First-principles data

| compound | space group | case | theory | remark | surface energy per unit area [J m-2] |
|---|---|---|---|---|---|
| (11-20)-oriented Sr2YSbO6 surface | #148 | film thickness 11.7 Å | rVV10 | doubtful: it includes the strain energy of another functional's geometry | 1.38 |